Calculated properties

## Al2V4O13 (C2/m)
r2SCAN results
density: 3.63 g/cm³
energy above competing phases: 24 meV/atom
cohesive energy: 6.00 eV/atom

## ZrInAl2 (#123)
r2SCAN results
density: 5.76 g/cm³
energy above competing phases: 103 meV/atom
cohesive energy: 4.18 eV/atom
states at Fermi level: 0.51 per eV per atom

## Pt3Ge (#140)
r2SCAN results
density: 17.27 g/cm³
energy above competing phases: 262 meV/atom
cohesive energy: 5.29 eV/atom
states at Fermi level: 0.51 per eV per atom

## Nb2Ag2Hg7Pb5S4 (#156)
PBEsol results
density: 10.90 g/cm³
states at Fermi level: 0.33 per eV per atom

## Hf4AlPb2N2 (#194)
r2SCAN+rVV10 results
density: 11.81 g/cm³
energy above competing phases: 76 meV/atom
cohesive energy: 6.12 eV/atom
states at Fermi level: 0.31 per eV per atom

## AlB4 (#62)
r2SCAN results
density: 2.70 g/cm³
energy above competing phases: 151 meV/atom
cohesive energy: 5.57 eV/atom
states at Fermi level: 0.16 per eV per atom

## Na3La8CuNb4O24 (P-1)
r2SCAN results
density: 6.05 g/cm³
energy above competing phases: 26 meV/atom
cohesive energy: 6.51 eV/atom

## Sr3Ga2SnGe3O14 (#150)
r2SCAN results
density: 5.13 g/cm³
energy above competing phases: 2 meV/atom
cohesive energy: 5.17 eV/atom